N substituting for O at the (101) twin boundary in monoclinic HfO2 (substituting for O 0.3 Å from the boundary plane, charge -1, one solute atom per 0.82 nm²) was studied in r²SCAN (remark: not checked against measurements; no finite-size charge correction), where its E_seg vs. substitutional solute in bulk HfO2 (E_seg < 0: segregation favored) equals 0.11 eV.
An O atom (bonded to 1 Ga and 3 Zn; 3.01 Å from the defect) at interstitial H (charge -1; as H on metal; nearest metals In at 1.7 Å, Zn at 2.7 Å, Zn at 2.9 Å, Ga at 3.3 Å and Ga at 3.8 Å) in non-crystalline In–Ga–Zn oxide with [In]:[Ga]:[Zn] = 2:3:1 was studied in HSE06 on r2SCAN geometries (remark: such values missed their lab check; a learned potential made the glass; usually not the lowest form at this charge; includes a lasting rearrangement of the glass), where its nuclear quadrupole coupling constant C_Q of ¹⁷O equals 3.21 MHz.
Within optB88-vdW//rev-vdW-DF2, the elementary step Si3H8(ads) → SiH3SiH2SiH2(ads) + H(ads) on CsCl-structured RuSi(110) terminated by both Ru and Si, at PF3 precoverage of 3.1 nm⁻² (0.97 nm² cell) (remark: the same calculation in rev-vdW-DF2 missed its lab check on clean surfaces' barriers; an adsorbate has partly split; it may split as it lands) is found to have an intrinsic activation energy of the surface step, from the adsorbed reactant of 0.31 eV.
An O atom (bonded to 1 In and 2 Ga at 1.85 to 2.32 Å) in amorphous In-Ga-Zn oxide (In:Ga:Zn = 3:2:1) (defect-free, quenched sample 6) was studied in r2SCAN with semicore states (remark: such values missed their lab check; a learned potential made the glass; the sign means little, as η is near 1), where its nuclear quadrupole coupling constant C_Q of ¹⁷O equals 4.79 MHz.